Simulation summary

With DFT (r2SCAN), we obtain for SrLaZnTl (Cmcm, orthorhombic) (remark: the magnetic order is undecided) a maximum atomic magnetic moment μ_max of 0.18 μ_B, a saturation magnetic polarisation J_s of 0.00 T, a magnitude of the spin polarization at the Fermi level of 0.00 % and an energetic preference for ferromagnetism over the lowest-lying alternative ordering of -2 meV per magnetic atom.
With DFT (r2SCAN), we obtain for Sr3Sn2O7 (Cmc21) a total magnetic moment per atom of 0.00 Bohr magnetons per atom.
Calculations on CaY6O6N2 (Fm-3m, cubic) with DFT (r2SCAN) yield a difference in reflectivity between polarization directions at a wavelength of 633 nm of 0 points, an average interband ε_2 from 800 to 2500 nm of 0.3, an average 700–1350 nm optical absorption per particle volume for a small spherical nanoparticle in water of 37.9 μm² per μm³ and an average 400–700 nm optical absorption per particle volume for a small spherical nanoparticle in water of 17.1 μm² per μm³.
With r2SCAN+rVV10, we obtain for Cs2Cd5Sb4 (Cmcm) a heat of formation of -0.38 eV/atom.
Calculations on YAlF6 (Fm-3m, cubic) with PBE0 yield a computed electronic band gap of 10.34 eV.
With vdW-DF-cx, we obtain for La4Te3I2 (P-3m1, trigonal) a heat of formation of -1.55 eV/atom.
With DFT (r2SCAN), we obtain for Ag6GeSi2O9 (P212121) a mass density of 6.23 g cm⁻³, a decomposition energy ΔE_d (compound minus competing phases) of 33 meV atom⁻¹ and a crystal binding energy relative to isolated atoms of 4.47 eV/atom.
Calculations on K2MgH4 (I4/mmm, tetragonal) with hybrid DFT (HSE06) yield a computed direct gap E_g^dir of 4.92 eV, a mass density of 1.61 g cm⁻³ and a decomposition energy ΔE_d (compound minus competing phases) of -6 meV atom⁻¹.
With the Bethe-Salpeter equation (on r2SCAN's bands), we obtain for ordered Ga0.5Al0.5N (Pmc21, orthorhombic) a Bethe-Salpeter binding energy E_b of the first singlet exciton of 0.144 eV, an oscillator strength of the first bright exciton along its strongest polarization direction of 1.0 per nm³, a total oscillator strength density of the lowest-lying bright exciton of 0.32 per nm³, an energy difference ΔE between the first non-dark singlet state and the lowest singlet state of 0.000 meV and a first bright exciton energy above S_1 of 0.000 meV.
With DFT (r2SCAN), we obtain for LiLaMg2 (P4/nmm, tetragonal) a K_0 of 33 GPa.
Calculations on Zr7TaN8 (P63/mmc, hexagonal) with DFT (r2SCAN) yield a mass density of 8.15 g cm⁻³, a decomposition energy ΔE_d (compound minus competing phases) of 38 meV atom⁻¹, a crystal binding energy relative to isolated atoms of 7.22 eV/atom and a total density of states (TDOS) at E_F of 0.28 per eV per atom.
Calculations on WBO4 (I41/amd, tetragonal) with DFT (r2SCAN) yield a cell volume per atom of 8.8 A^3/atom.